Computed values

formula & space group & case & theory & remark & result & experiment \\
\hline
B-Nb2O5 & C2/c & - & DFT (LDA) & - & calculated widest gap near the Fermi level 2.580 eV; calculated gap between filled and empty levels 2.580 eV & Nb2O5 (phase not stated): band gap 3.4 eV (n-type) \\
Al2 Ga1 Ni4 Y1 & R-3m & - & SevenNet-l3i5 (machine-learned potential) & - & lowest optical phonon at the zone centre (negative if imaginary) 96.78 cm⁻¹ & - \\
Au1 Cu1 Sn1 & F-43m & - & r²SCAN+SOC & - & formation energy -0.02 eV per atom & - \\
Al3 As2 Ga1 N2 & Pm & Al_Ga (q = 0) center, 32-atom cell & HISS+SOC & - & density of states within about 0.4 eV of the Fermi level 0.003 states/eV per atom & - \\
Hf2 V1 Zn1 & P4/mmm & (110) surface, 11.6 Å film & DFT-PBEsol & - & mean distance to the nearest neighbour 2.717 Å; distance between the film's outermost nuclei 9.306 Å; shortest distance between two atoms 2.613 Å & - \\
InSbS & Cm & sheet, 1 layer & TASK & doubtful & ionization potential 6.86 eV & - \\
Al1 As1 B3 N3 & Pm & V_N (q = 0) center (site 2 of 3), 32-atom cell, from the pure elements & r²SCAN+rVV10 & - & formation energy 3.73 eV & - \\
Ge2 V3 W3 & R32 & - & DFT (r2SCAN) & - & formation energy -0.22 eV per atom & - \\
Hf1 O4 Sn1 & P2/c & (001) surface, 10.5 Å film & HISS & - & ionization potential 8.49 eV & - \\
Br6 K2 Os1 & C2/m & - & hybrid DFT (HSE06) & - & lattice constant a 12.60 Å; lattice constant b 7.575 Å; lattice constant c 7.720 Å; density 4.233 g/cm³; mean distance to the nearest neighbour 2.695 Å; β of the conventional cell 127.2 ° & - \\
Ag5 Au5 Sn2 & C2/m & In_Sn center, 1 in 6 & DFT (r2SCAN) & - & density of states within about 0.4 eV of the Fermi level 0.277 states/eV per atom & - \\
MgZnGaPN4 & Pc & - & DFT-PBEsol & - & mean electronic relative permittivity 5.092; long-wavelength refractive index (mean over directions) 2.257 & - \\